clean Ir(111), N atom (bonded to 2 C and Zr, and to Ir of the surface; one of 2 alike) of intact adsorbed Zr(NEtMe)4, adsorption density 0.63 nm⁻² | r2SCAN+rVV10 | N–C bond length: 1.47 Å | N–Zr bond length: 2.42 Å | N–Ir bond length to the surface: 2.13 Å | vertical distance above the highest heavy atom of the adsorbate-free surface: 2.3 Å
Cl-terminated Ge(100)-(2×1) (one Cl per dimer atom), recoil ejection of GeCl from the surface, 25° off-normal (outward) kick at a random open azimuth on the entire GeCl unit, its Ge 2.03 Å under the highest atom and 3-fold Ge-Ge bonded to the surface, 1.28 nm² surface cell at 0 K | HSE06 on r2SCAN geometries (remark: the same calculation in r2SCAN missed its lab check on differences between elements' cohesive energies) | energy to remove a neutral GeCl fragment to infinity without any relaxation: 4.87 eV
gallium(III) nitride, Li-H pair (Li_Ga–H_i), charge state 0, total spin 1/2, point group approx. Cs | HSE06 hybrid DFT | integrated spin density summed over all Ga sites: -0.02 electrons | integrated spin density summed over all H sites: 0.00 electrons | integrated spin density summed over all Li sites: 0.03 electrons | integrated spin density summed over all N sites: 0.98 electrons
gaseous AlI2, name: aluminium diiodide | binary-encounter-Bethe (BEB) theory on G0W0 levels//ωB97X-D3(BJ) (remark: not checked against measurements) | electron energy at which the ionization cross section peaks: 50 eV
AlSb (space group F-43m) doped with S to 1.1×10²¹ cm⁻³ (6.25% substitution of Sb), periodically repeated neutral impurity, at the pure host's r2SCAN+rVV10 lattice constants, SOC not included | r2SCAN meta-GGA (remark: not checked against measurements; its carriers are neither clearly free nor bound) | L-valley energy relative to the conduction band minimum in the undoped host: 0.229 eV | conduction band energy at the Γ point with respect to the CBM in the pristine host: 0.626 eV
interstitial H atom near the interface of Al2SiO5 with GaN(0001), 2.8 Å from interface 2 into the amorphous Al2SiO5 layer, N-polar GaN(000-1) in contact with a-Al2SiO5, +1 charge state bonded to 1 O, -1 charge state bonded to 1 Al | HSE06 hybrid DFT (remark: one site in one model; one charge is only metastable; this method missed its lab check) | energy of the +1/0 transition level relative to the valence-band edge of GaN: 4.80 eV | conduction band minimum of GaN minus the (+1/0) charge transition level: -1.58 eV | ε(+1/0) − E_VBM, a-Al2SiO5: 5.70 eV | energy from the +1/0 transition level up to the amorphous Al2SiO5 CBM: 0.01 eV
adsorbate-free (111) surface of CoSi2 with Si/Co/Si as its top three atomic layers, surface Co atom (bonded to 7 Si, and to Nb of the adsorbate; 0.6 Å below the adsorbate-free surface's top heavy atom; one of 3 alike) beside reacted NbCl5 (split into Cl3Nb (on Co and Si) and 2 × Cl (on Si)), adsorption density 0.91 nm⁻² | PBEsol ΔSCF on r2SCAN+rVV10 geometries (remark: its lab check passed, but had no case like this; its calibration, in a metal, may not carry over; other products may be lower) | Co 2p3/2 binding energy (referenced to the Fermi level, calibrated to one measured line): 778.44 eV
alpha-quartz SiO2 [P3221], F on O's site next to S on O's site, net spin 1 μB at charge 0 and 0 μB at charge -1, in a metastable form at charge -1 | r2SCAN meta-GGA (remark: one charge is never the lowest (negative U); such values missed their lab check) | E(q = 0, Req of q = -1) − E(q = 0, Req of q = 0): 2.64 eV | E(q = -1, Req of q = 0) − E(q = -1, Req of q = -1): 1.66 eV
clean (10-10) surface of AlN, reaction GaCl3(g) → GaCl2* + Cl* (dissociative adsorption; GaCl2 goes to the N atom and Cl to the Al atom) at two bonded surface atoms (bare Al and bare N), slab model with a 1.23 nm² lateral cell | HSE06-D3(BJ)//r2SCAN+rVV10 (remark: r2SCAN+rVV10 missed its lab check on barriers; a higher saddle may lie on the way; the saddle covers only a later part of the step; the saddle covers only part of the step; the saddle may be that of another motion) | reverse barrier: 0.25 eV
Zn2SnO4 (P4122) doped with Sb on 6.25% of the Sn sites (7.7×10²⁰ cm⁻³), regularly spaced neutral dopants, constrained to the pristine r2SCAN cell, no SO coupling | LAK on r2SCAN geometries (remark: not checked against measurements) | number of free electrons per dopant atom: 1
surface step Al(CH3)2Cl(ads) → Al(CH3)Cl(ads) + CH3(ads) on Al/Ir-terminated IrAl(110) with a preadsorbed F coverage of 9.8 nm⁻², slab area 1.02 × 10⁻¹⁴ cm² per cell | harmonic transition-state theory on RPBE//rev-vdW-DF2 (remark: the surface itself rearranges; the layer rearranges into a higher form than its reference, and a lower one may exist; an adsorbed state may be short-lived; it may split as it lands; the layer has a lower arrangement that the search missed; the barrier may be too high, as the path starts above the reactants' lowest state; the saddle has no imaginary mode on a rigid slab; the search may have missed a lower arrangement of the layer; may include a further rebuilding of the surface; an earlier saddle may be higher; may be too fast, as any rise to the separated fragments isn't counted; further bonds break past the saddle) | log10 of the forward rate coefficient in s⁻¹ at 200 °C: 8.0 | log10 of the forward rate coefficient in s⁻¹ at 300 °C: 8.9 | log10 of the forward rate coefficient in s⁻¹ at 400 °C: 9.5
gaseous AlH2Ph, name: dihydrido(phenyl)aluminium | G0W0@ωB97X-D3(BJ)//ωB97X-D3(BJ) (remark: not checked against measurements) | EB of occupied level 2 (numbered from the HOMO, degenerate levels grouped): 10.4 eV | EB of occupied level 3 (numbered from the HOMO, degenerate levels grouped): 11.3 eV | EB of occupied level 4 (numbered from the HOMO, degenerate levels grouped): 12.2 eV | EB of occupied level 5 (numbered from the HOMO, degenerate levels grouped): 12.6 eV | EB of occupied level 6 (numbered from the HOMO, degenerate levels grouped): 13.2 eV | EB of occupied level 7 (numbered from the HOMO, degenerate levels grouped): 14.5 eV
gas-phase ion-pair formation e⁻ + MgCp2(NH3) → MgCp(NH3)⁺ + Cp⁻ + e⁻ | r2SCAN-D4//ωB97X-D3(BJ) (remark: not checked against measurements) | thermodynamic threshold energy at 0 K: 6.32 eV
(110) ZnF2 surface, reaction Zn* + PEt3(g) → Zn(PEt3)* at a top Zn atom (originally bonded to 5 F), periodic surface cell, 1.65 nm² in area | RPBE//r2SCAN+rVV10 (remark: not checked against measurements) | reaction energy of the ligand uptake step: -0.35 eV
amorphous In-Ga-O with In:Ga = 1:5, O atom (bonded to 3 Ga; 2.94 Å from the defect) at an O vacancy holding one H (charge +1; as H on metal; the missing O was bonded to 4 Ga; nearest metals Ga at 1.9 Å, Ga at 2.2 Å, Ga at 2.3 Å, Ga at 2.5 Å and Ga at 3.3 Å) | LAK on r2SCAN geometries (remark: such values missed their lab check; a learned potential made the glass) | ¹⁷O C_Q: 4.60 MHz
gaseous Mn(CF3)(CO)4, name: tetracarbonyl(trifluoromethyl)manganese | binary-encounter-Bethe (BEB) theory on G0W0 levels//ωB97X-D3(BJ) (remark: not checked against measurements) | total ionisation cross section σ_ion for 10 eV electrons: 0.164 Å² | total ionisation cross section σ_ion for 12 eV electrons: 0.622 Å² | total ionisation cross section σ_ion for 15 eV electrons: 1.33 Å² | total ionisation cross section σ_ion for 20 eV electrons: 4.22 Å² | total ionisation cross section σ_ion for 30 eV electrons: 10.5 Å² | total ionisation cross section σ_ion for 50 eV electrons: 17.0 Å²
C substituting for O, with H added, near the a-SiO2/a-InGaZnO4 interface, distance from interface 1 into the amorphous InGaZnO4: 1.7 Å | HSE06 hybrid DFT (remark: one site in one model; the passivant doesn't stay bonded at the defect) | net spin magnetic moment in charge state +4: 1 Bohr magnetons | Hirshfeld spin on the main spin-bearing atom, O, q = +4: 0.30 Bohr magnetons
chlorine-doped InP (F-43m) with a dopant concentration of 6.1×10²⁰ atoms/cm³ (3.12% of the phosphorus replaced), periodic array of neutral dopants, at the undoped r2SCAN+rVV10 lattice, site symmetry m, no spin-orbit coupling | r2SCAN meta-GGA (remark: not checked against measurements; the host is distorted throughout the cell; other states lie between the host-like edges) | computed change in Eg with doping (host-like valence edge to host-like conduction edge): 0.138 eV
F⁻-assisted hydrolysis of the Si–O bond in Si(OSiH3)2F-OSiH3 (SiO2 cluster model) in aqueous solution, extra explicit waters: 3, etchant: 1 M, mechanism: associative | PBE0-D3(BJ)/SMD//B3LYP-D4 (remark: this method missed its lab check; in ωB97M-V/SMD it lies below a neighboring minimum, so is no barrier from that side) | Gibbs free energy change at 25 °C from the separated reactants to the third transition state (2 H transfers): 48.5 kJ/mol
reaction Ru(cod)(CO)3* + O* → Ru(cyclo[CCH2CH2CHCHCH2CH2CH])(CO)3* + OH* on Ru(0001) precovered with 7.5 O per nm², 1.59 nm² cell, cod: 1,5-cyclooctadiene | harmonic transition-state theory on r2SCAN+rVV10//rev-vdW-DF2 (remark: the same calculation in rev-vdW-DF2 missed its lab check on clean surfaces' barriers; a ligand is bound by another atom than usual; may be too fast, as any rise to the separated fragments isn't counted) | common logarithm of the rate constant of the forward reaction in s⁻¹ per site, at 200 °C and unit coverages: -4.9 | common logarithm of the rate constant of the forward reaction in s⁻¹ per site, at 300 °C and unit coverages: -1.7 | common logarithm of the rate constant of the forward reaction in s⁻¹ per site, at 400 °C and unit coverages: 0.5
baddeleyite-type hafnium dioxide, C-Y pair (C_O–Y_Hf), charge +2, at a 3-fold site of O, C1 symmetry, local vibrational mode: the 2nd highest of 2, mainly a stretch of O-C | PBEsol at r2SCAN's lattice (remark: its lab check passed, but had no case like this) | vibrational frequency in the harmonic approximation: 914 cm^-1
gas-phase silylation reaction Mo(N(CH3)2)4 + SiH2Cl2 → Mo(N(CH3)2)3(SiHCl2) + HN(CH3)2 | PW6B95-D3(BJ)//ωB97X-D3(BJ) (remark: not checked against measurements) | molar reaction enthalpy ΔrH at T = 298 K: 15.6 kJ/mol
gas-phase ligand exchange between Si(CH2CH3)3(CH3) and Zn(C2H5)2 to form Si(CH2CH3)4 and Zn(C2H5)(CH3) | PW6B95-D3(BJ)//ωB97X-D3(BJ) (remark: not checked against measurements) | molar reaction enthalpy ΔrH at T = 298 K: -9.7 kJ/mol
amorphous hydrogenated silicon carbide (a-SiC:H) containing 42 at.% hydrogen (Si40C44H60 model), reaction Si-C + H2S → Si-SH + H-C of one molecule with one Si-C bond, at one 1.9 Å bond picked for a low transition state, with the attacked Si bonded to 4 C, and the leaving C to 4 Si at angles of 84°, 104° and 136° to the bond, before the molecule comes | r2SCAN+rVV10 (remark: the glass is a bond-switching model) | net Bader charge of the silicon atom under attack: 2.78 e | QTAIM charge of the leaving C atom: -2.71 e